First-principles data

MACE-MPA-0 (machine-learned potential) run on Nb5Ni2 (I4/mmm) finished: frequency of the lowest Γ-point optical mode (negative values denote imaginary frequencies) = 74.07 cm^-1
r²SCAN+D3(BJ) run on C12Cl8N4S2 (C2/m) finished: V/N = 16.7 Å3/atom
GFN1-xTB (tight binding) run on Sn₄CSi₃ (Amm2, #38), -0.5% biaxial strain in the (001) plane finished: strain energy Es = 0.263 meV/atom, avg. in-plane stress (+ = tension) = -0.343 GPa
DFT (PBEsol) run on RhPtAgAl (F-43m, #216) finished: calculated Eg = 0.00 eV